Calculated properties

At the HSE06@PBE level, hexagonal AlB$_5$N$_6$ (P$\bar{6}$2m, No. 189) shows a computed minimum direct energy gap of 5.263 eV.